Task: estimate the BEEF-vdW on rev-vdW-DF2 geometries result for an ordered monolayer of the alcohol C4H10O (R-OH → RO* + ½ H2, R = butyl) on bare Cu(111) surface (5.21 × 10¹⁴ molecules/cm², 2 per cell) (remark: this kind of calculation missed its lab check; such changes were mostly too negative).
Answer: work function change upon coating -1.44 eV